According to detailed balance with unit sticking on r2SCAN+rVV10//rev-vdW-DF2, AlBr2I adsorbed on Al-terminated D023-ZrAl3(110) (remark: the same calculation in rev-vdW-DF2 missed its lab check on binding energies) has a log10 k_des(200 °C) in s⁻¹ of -9.3, a log10 k_des(300 °C) in s⁻¹ of -4.8 and a log10 k_des(400 °C) in s⁻¹ of -1.6.
At the detailed balance with unit sticking on r2SCAN+rVV10//rev-vdW-DF2 level, Al(C2H5)2Cl on the Al-terminated (100) surface of NiAl (remark: the same calculation in rev-vdW-DF2 missed its lab check on binding energies; some starts fell apart, so it may be short-lived) shows a log10 k_des(200 °C) in s⁻¹ of -5.9, a log10 k_des(300 °C) in s⁻¹ of -1.8 and a log10 k_des(400 °C) in s⁻¹ of 1.0.